Simulation summary

| crystal | symmetry | method | result |
|---|---|---|---|
| gadolinium zinc germanide Gd<sub>2</sub>Zn<sub>6</sub>Ge<sub>3</sub> | P-62m, hexagonal | r²SCAN | density 7.76 g/cm³; energy above competing phases -1 meV/atom; cohesive energy 3.03 eV/atom; states at Fermi level 0.14 per eV per atom |
| iron aluminum silicide Fe<sub>3</sub>AlSi<sub>2</sub> | P4/mmm, tetragonal | PBEsol | density 6.58 g/cm³; energy above competing phases 3 meV/atom; states at Fermi level 0.64 per eV per atom |
| Ca3ZnMnO6 | R-3c | r2SCAN+rVV10 | density 4.46 g/cm³; energy above competing phases -6 meV/atom; cohesive energy 5.36 eV/atom |
| Ho2CF2 | P-3m1 | r2SCAN+rVV10 | density 8.93 g/cm³; energy above competing phases -106 meV/atom |